DFT results

Within r2SCAN+rVV10, a slab model of the monoclinic ZrO2 (011) surface (P21/c, free-standing, 8 cation layers) (under +1.5% biaxial strain, clean surfaces) (remark: not checked against measurements) is found to have an interlayer spacing between cation layers 1 and 2 (numbered from the surface, averaged over both faces) of 1.223 Å, an interlayer spacing between cation layers 2 and 3 (numbered from the surface, averaged over both faces) of 2.296 Å, an interlayer spacing between cation layers 3 and 4 (numbered from the surface, averaged over both faces) of 1.456 Å and an interlayer spacing between cation layers 4 and 5 (numbered from the surface, averaged over both faces) of 2.188 Å.

an unsupported 2-cation-layer HfO2 (110) slab cleaved from the tetragonal P42/nmc phase (3.6 × 3.6 × 5.2 Å cell setting, bare surfaces, lateral lattice parameters relaxed under symmetry constraints, areas from the unrelaxed slab) was studied in r2SCAN+rVV10 (remark: not checked against measurements; the film left that phase as it relaxed, and what it became depends on the search), where its interlayer spacing between cation layers 1 and 2 (numbered from the surface, averaged over both faces) equals 2.693 Å.

a free-standing (110) slab of nonpolar orthorhombic (Pbcn) Hf0.5Zr0.5O2 with 2 cation layers (orientation given in the axes of a 5.0 × 5.7 × 5.2 Å cell, Hf planes alternating with Zr planes, both faces clean) was studied in r2SCAN+rVV10 (remark: not checked against measurements; the film left that phase as it relaxed, and what it became depends on the search), where its interlayer spacing between cation layers 1 and 2 (numbered from the surface, averaged over both faces) equals 3.579 Å.